1. hexagonal Mo<sub>3</sub>TaS<sub>6</sub>Te<sub>2</sub> (space group P-6m2), neutral vacancy on the tellurium sublattice, 36-atom supercell, referenced to the pure elements: PBE+D3(BJ) formation energy E<sub>f</sub> 1.7 eV
2. orthorhombic InAlPSb (space group Pmm2), neutral phosphorus antisite on the aluminum site, 32-atom supercell, referenced to the pure elements: PET-OMat-S (machine-learned potential) formation energy E<sub>f</sub> 1.8 eV
3. trigonal ZrHfSe<sub>3</sub>Te (space group P3m1), neutral vacancy on the selenium sublattice (site 3 of 3), 24-atom supercell, referenced to the pure elements: SevenNet-0 (machine-learned potential) (remark: doubtful: it includes the strain energy of another functional's geometry) formation energy E<sub>f</sub> 2.6 eV
4. monoclinic MgHg<sub>2</sub>Zn<sub>3</sub>S<sub>6</sub> (magnesium mercury zinc sulfide) (space group Cm), neutral zinc self-interstitial, 24-atom supercell, referenced to the pure elements: r²SCAN formation energy E<sub>f</sub> 1.1 eV
5. tetragonal GeSi<sub>2</sub>N<sub>4</sub> (space group I-42d), neutral vacancy on the silicon sublattice, 28-atom supercell, referenced to the pure elements: DFT-LDA (remark: doubtful: it includes the strain energy of another functional's geometry) formation energy E<sub>f</sub> 11.1 eV
6. Al2SbAs (space group P-4m2), neutral As vacancy, 32-atom cell, from the pure elements: GGA-PBE formation energy E<sub>f</sub> 3.9 eV
7. trigonal GeSi<sub>2</sub>C<sub>2</sub>Sn (space group P3m1), neutral copper interstitial defect, 24-atom supercell, referenced to the pure elements: GGA-PBEsol formation energy E<sub>f</sub> 2.2 eV
8. millerite (nickel sulphide), neutral nickel self-interstitial, in the nickel-rich limit, using a cell of 30 atoms: GGA-PBEsol formation energy E<sub>f</sub> 0.7 eV
9. rhombohedral dialuminum triselenide (space group R3), neutral vacancy on the aluminum sublattice (3-fold site), in the aluminum-rich limit, using a cell of 30 atoms: PET-OMat-S (machine-learned potential) (remark: doubtful: the cell, or its vacuum, may be too small for this result) formation energy E<sub>f</sub> 2.0 eV
10. Y3In2Al2GaN8 (space group Cm), neutral N vacancy (next to 2 Al, 1 Ga and 3 Y), 32-atom cell, from the pure elements: PET-OMat-S (machine-learned potential) formation energy E<sub>f</sub> 3.1 eV
11. tetragonal Sr<sub>2</sub>TiSnO<sub>6</sub> (strontium titanium tin oxide) (space group I4/m), neutral titanium antisite on the strontium site, 30-atom supercell, referenced to the pure elements: r2SCAN+D3(BJ) (remark: doubtful: it includes the strain energy of another functional's geometry) formation energy E<sub>f</sub> 3.0 eV
12. rhombohedral ScAl<sub>3</sub>O<sub>6</sub> (scandium aluminum oxide) (space group R3), neutral vacancy on the aluminum sublattice (site 3 of 3), 40-atom supercell, referenced to the pure elements: MACE-MPA-0 (machine-learned potential) formation energy E<sub>f</sub> 11.0 eV